DFT results

1. methylated amorphous SiO2 (a model of SiOCH), with 2.8 Si-CH3 and 1.4 OH per nm², reaction O-H* + GeH4 → O-GeH3* + H2, 1.45 nm² cell, gas at 10 Pa: transition-state theory on rev-vdW-DF2//r²SCAN+rVV10 (remark: this method missed its lab check on sticking probabilities; one patch of a glass that a learned potential made; the slab may have a lower form) log10 of the net rate per site in s⁻¹ at 150 °C, ignoring competing reactions -17.7, log10 of the net rate per site in s⁻¹ at 250 °C, ignoring competing reactions -14.0, log10 of the net rate per site in s⁻¹ at 350 °C, ignoring competing reactions -11.5, log10 of the net rate per site in s⁻¹ at 450 °C, ignoring competing reactions -9.6